Simulation summary

r²SCAN+rVV10 gives C$_{16}$H$_{20}$Cl$_{2}$CuN$_{8}$O$_{6}$ (P$\bar{1}$, No. 2) an EFG V$_{zz}$ (Cu) of -14.7 ×10²¹ V/m², a Cu quadrupolar asymmetry parameter η$_{Q}$ of 0.33, a modulus of the copper nuclear quadrupole coupling e²Qq/h of 78.0 MHz, a frequency of the uppermost Cu NQR line of 39.7 MHz, an EFG V$_{zz}$ (Cl) of 10.2 ×10²¹ V/m² and a Cl quadrupolar asymmetry parameter η$_{Q}$ of 0.15.

r2SCAN predicts that AgCl$_{2}$F$_{2}$Rb$_{2}$ (I4/mmm, No. 139) has an EFG V$_{zz}$ (Cl) of 13.5 ×10²¹ V/m², a Cl quadrupolar asymmetry parameter η$_{Q}$ of 0.00, a modulus of the chlorine nuclear quadrupole coupling e²Qq/h of 26.7 MHz, a frequency of the uppermost Cl NQR line of 13.3 MHz, an EFG V$_{zz}$ (F) of 12.6 ×10²¹ V/m² and a F quadrupolar asymmetry parameter η$_{Q}$ of 0.11.

r²SCAN+U predicts that F$_{8}$Mn$_{3}$Tl$_{2}$ (C2/m, No. 12) has an EFG V$_{zz}$ (Tl) of -5.63 ×10²¹ V/m² and a Tl quadrupolar asymmetry parameter η$_{Q}$ of 0.40.

r2SCAN gives AsCuTe (Pnma, No. 62) an EFG V$_{zz}$ (Cu) of 1.36 ×10²¹ V/m², a Cu quadrupolar asymmetry parameter η$_{Q}$ of 0.74, a modulus of the copper nuclear quadrupole coupling e²Qq/h of 7.22 MHz, a frequency of the uppermost Cu NQR line of 3.93 MHz, an EFG V$_{zz}$ (As) of -18.6 ×10²¹ V/m² and an As quadrupolar asymmetry parameter η$_{Q}$ of 0.16.

r2SCAN gives TlIn3S5 (C2/m) an EFG V$_{zz}$ (Tl) of 1.95 ×10²¹ V/m² and a Tl quadrupolar asymmetry parameter η$_{Q}$ of 0.48.

r2SCAN gives B$_{2}$Co$_{8}$LaY (P6/mmm, No. 191) an EFG V$_{zz}$ (La) of 6.67 ×10²¹ V/m², a La quadrupolar asymmetry parameter η$_{Q}$ of 0.00, a modulus of the lanthanum nuclear quadrupole coupling e²Qq/h of 33.2 MHz, a frequency of the uppermost La NQR line of 7.11 MHz, an EFG V$_{zz}$ (Y) of 8.99 ×10²¹ V/m² and an Y quadrupolar asymmetry parameter η$_{Q}$ of 0.00.

r²SCAN+rVV10 gives BrClPb (R$\bar{3}$m, No. 166) an EFG V$_{zz}$ (Br) of -1.56 ×10²¹ V/m², a Br quadrupolar asymmetry parameter η$_{Q}$ of 0.00, a modulus of the bromine nuclear quadrupole coupling e²Qq/h of 11.7 MHz, a frequency of the uppermost Br NQR line of 5.83 MHz, an EFG V$_{zz}$ (Cl) of -2.77 ×10²¹ V/m² and a Cl quadrupolar asymmetry parameter η$_{Q}$ of 0.00.

r2SCAN predicts that CeGa$_{4}$NaS$_{8}$ (Fddd, No. 70) has an EFG V$_{zz}$ (Na) of 0.27 ×10²¹ V/m², a Na quadrupolar asymmetry parameter η$_{Q}$ of 0.75, a modulus of the sodium nuclear quadrupole coupling e²Qq/h of 0.678 MHz and a frequency of the uppermost Na NQR line of 0.370 MHz.